First-principles data

Sr4CaO(O2)4 (I4/mmm, tetragonal); HSE; heat of formation: -2.02 eV atom⁻¹
K4SCl2 (R-3m, rhombohedral); r2SCAN+rVV10; heat of formation: -1.77 eV atom⁻¹
MgAl (P4/nmm, tetragonal); GGA-PBEsol; heat of formation: 0.03 eV atom⁻¹
La3Th5P8 (R-3m, rhombohedral); r²SCAN; heat of formation: -1.79 eV atom⁻¹